Calculated properties

HSE06 hybrid DFT run on CsNiF₃ (cesium nickel trifluoride) (R-3m), (01-12) surface plane, a half-occupied layer of F termination above Cs, from the bulk band edges finished: ionization potential = 7.24 eV
HSE06 hybrid DFT run on Y2TiVO6 (P21/c), (010) surface, ending in O over O and Y, from the bulk band edges finished: ionization potential = 4.17 eV
r2SCAN+U run on calcite-type chromium(III) borate, (01-18) surface plane, O termination above CrBO, from the bulk band edges finished: ionization potential = 6.46 eV
r2SCAN meta-GGA run on Mn1 S4 Sc2 (Fd-3m), (111) surface plane, a half-occupied layer of Sc termination above Mn and 3 S, from the bulk band edges finished: ionization potential = 5.18 eV
HSE06 hybrid DFT run on Au3 Sb4 Y3 (I-43d), (110) surface plane, a half-occupied layer of Sb termination above YAu, from the bulk band edges finished: ionization potential = 5.07 eV
HSE06 hybrid DFT run on PtSe (P42/mmc), (100) surface, ending in half a plane of PtSe2 over Pt, from the bulk band edges finished: ionization potential = 6.22 eV
r2SCAN meta-GGA run on Ca₅Al₆O₁₄ (pentacalcium trialuminate) (Cmc2₁), (010) surface plane, 2 O (out of CaO₂) termination above a half-occupied layer of Al₂O₂, Ca (out of CaO₂) and 2 O, from the bulk band edges finished: ionization potential = 6.66 eV
HSE06 hybrid DFT run on F1 Mn1 Sb1 Sr1 (P4/nmm), (101) surface plane, Sb termination above MnF, from the bulk band edges finished: ionization potential = 4.94 eV
HSE06 hybrid DFT run on 6H-Ba₃NiRu₂O₉, (0001) surface plane, a half-occupied layer of Ni termination above BaO₃, from the bulk band edges finished: ionization potential = 5.54 eV
r2SCAN meta-GGA run on pyrochlore Nd₂Pt₂O₇, (331) surface plane, O termination above O and Nd₃PtO₄, from the bulk band edges (remark: 4f levels left out) finished: ionization potential = 5.14 eV
HSE06 hybrid DFT run on Ba1 O17 Si5 Y4 (P2₁/m), (010) surface plane, a half-occupied layer of O termination above O and Y, from the bulk band edges finished: ionization potential = 7.97 eV
r2SCAN meta-GGA run on Gd4 O12 Zr3 (P-1), (01-2) surface plane, 2 O termination above O, from the bulk band edges finished: ionization potential = 6.41 eV
r2SCAN+rVV10 run on CsCuBr₃ (cesium copper tribromide) (C222₁), (001) surface plane, a half-occupied layer of CsBr termination above Br, from the bulk band edges finished: ionization potential = 6.19 eV
HSE06 hybrid DFT run on Cd1 Se4 Zn3 (Amm2), (100) surface plane, CdZnSe₂ termination above Zn₂Se₂, from the bulk band edges finished: ionization potential = 6.11 eV
r2SCAN meta-GGA run on Zr3GeO8 (I-42m), (001) surface, ending in 2 O over ZrGe, from the bulk band edges finished: ionization potential = 7.88 eV
r2SCAN meta-GGA run on BaIr2Si9 (C2/c), (111) surface, ending in BaSi over 4 Si, from the bulk band edges finished: ionization potential = 3.64 eV
HSE06 hybrid DFT run on sarcopside-type nickel(II) phosphate (P2₁/c), (101) surface plane, 2 O termination above P, from the bulk band edges finished: ionization potential = 9.18 eV
r2SCAN meta-GGA run on Al1 In3 P4 (P-43m), (210) surface plane, P termination above 2 In, from the bulk band edges finished: ionization potential = 5.02 eV
HSE06 hybrid DFT run on wurtz-stannite Cu₂HgSiS₄, (120) surface plane, Si termination above CuS, from the bulk band edges finished: ionization potential = 6.01 eV
HSE06 hybrid DFT run on luzonite-type In₃GaAs₄ (P-43m), (210) surface plane, As termination above InGa, from the bulk band edges finished: ionization potential = 5.00 eV
r2SCAN meta-GGA run on Ir1 O6 Sr3 (R-3), (11-20) surface plane, SrO (out of SrO₂) termination above SrO₂, 2 O, 2 Ir, 2 O, SrO₂, SrO₂ and 2 Sr, from the bulk band edges finished: ionization potential = 4.25 eV
r2SCAN+rVV10 run on C₉H₁₀AgNO₂ (P2₁), (001) surface plane, H termination above H (out of CH), C (out of CH), H, C, C and CH, from the bulk band edges finished: ionization potential = 5.27 eV
r2SCAN meta-GGA run on B6 O18 Sr7 Zr1 (R-3), (10-11) surface plane, Sr termination above O, from the bulk band edges finished: ionization potential = 4.92 eV
r2SCAN meta-GGA run on KAuS5 (Ibam), (010) surface, ending in S over 2 S and AuS2, from the bulk band edges finished: ionization potential = 6.11 eV
HSE06 hybrid DFT run on 8H-zinc sulphide, (10-10) surface plane, Zn₃S₃ termination above Zn₃S₃, from the bulk band edges finished: ionization potential = 7.00 eV [observed: ZnS (phase not stated): ionisation energy 7.5 eV]
HSE06 hybrid DFT run on Ag2 Nb4 O11 (R-3c), (10-14) surface plane, 2 O termination above Nb₂O, from the bulk band edges finished: ionization potential = 7.57 eV
r2SCAN+rVV10 run on C10H18O4Sn2 (P-1), (011) surface, ending in 2 H over H (out of H2C2O), C (out of H2C2), C (out of H2C), half a plane of H, SnH2, half a plane of H, H, 2 H (out of H2C), H2C (out of H2C2), HC2O (out of H2C2O), H and HO, from the bulk band edges finished: ionization potential = 4.76 eV
HSE06 hybrid DFT run on orthorhombic bismuth metasilicate (Cmc2₁), (310) surface plane, O termination above O, from the bulk band edges finished: ionization potential = 7.29 eV
r2SCAN meta-GGA run on K₂BeF₄ (potassium fluoroberyllate) (Pnma), (100) surface plane, KF termination above K, from the bulk band edges finished: ionization potential = 7.87 eV
r2SCAN meta-GGA run on YCuHfS4 (Imma), (001) surface, ending in Hf2S4 over Cu, from the bulk band edges finished: ionization potential = 5.42 eV
HSE06 hybrid DFT run on Cd1 Hg1 Se2 (Pmn2₁), (010) surface plane, HgSe termination above HgSe, from the bulk band edges finished: ionization potential = 5.94 eV
HSE06 hybrid DFT run on Bi3 O6 Sc1 (R-3), (10-10) surface plane, Bi termination above Bi, O (out of 3 O), O, 2 O (out of 3 O) and BiO, from the bulk band edges finished: ionization potential = 5.32 eV